When the reaction Ni(tmeda)Cl2(g) + 10/3 SiH2I2(g) → NiSi(s) + tmeda(g) + 5/3 SiI4(g) + 2/3 SiHCl3(g) + 3 H2(g) (tmeda: tetramethylethylenediamine) is calculated with ωB97M(2) with measured sublimation enthalpies and rev-vdW-DF2's formation energy of the solid (remark: the same calculation in ωB97M-V missed its lab check), the ΔH(298 K) of reaction is -1.31 eV.